{"formula": "interstitial-type O defect near the boundary of non-crystalline ZrO2 on non-crystalline Al2O3", "case": "5.3 Å from interface 1 on the a-ZrO2 side, q = +2: 1 O + 2 Zr neighbours, q = -2: 3 Zr neighbours", "xc": "HISS", "remark": "one site in one model; not converged with the cell's size; its depth differs with its charge; the same calculation in HSE06 missed its lab check", "trap energy ET − EV for the 0/-2 transition, with respect to the a-ZrO2 valence band [eV]": 2.24}